DFT results

Mo₄SeTe₇ (space group Pm), Al_Mo center (site 2 of 4), dopant: Al, 25%
functional: rev-vdW-DF2
average bond length at the dopant site (6 nearest neighbors): 2.763 Å
relative change in volume per atom: 3.412 %

cubic perovskite NiKF₃, Bi_Ni center, 1/6 substitution
functional: DFT-PBE
average bond length at the dopant site (6 nearest neighbors): 2.273 Å
relative change in volume per atom: 9.223 %

ZnMgCs₂F₆ (space group Fm3̄m), Cu_Zn center, 1/4 substitution
functional: DFT-r2SCAN
average bond length at the dopant site (6 nearest neighbors): 2.121 Å
relative change in volume per atom: 0.686 %

OsPtLi₂O₆ (space group R3̄), vanadium incorporated on the Os sublattice, 1/4 substitution
functional: DFT-PBE
average bond length at the dopant site (6 nearest neighbors): 1.888 Å
relative change in volume per atom: -1.378 %

Ti₂Zr₂HfN₅ (space group I4/mmm), Cl_N center (next to 1 Ti and 5 Zr), dopant: Cl, 10%
functional: DFT-PBE
average bond length at the dopant site (6 nearest neighbors): 3.047 Å
relative change in volume per atom: 18.51 %

NbTaLi₂O₆ (space group R3̄), Hf_Ta center, 1/4 substitution
functional: DFT-PBEsol
average bond length at the dopant site (6 nearest neighbors): 2.055 Å
relative change in volume per atom: 0.985 %

AgI (space group Fm-3m), S substituting for I, 6.25% S
functional: DFT-PBEsol
average bond length at the dopant site (6 nearest neighbors): 2.566 Å
relative change in volume per atom: -1.502 %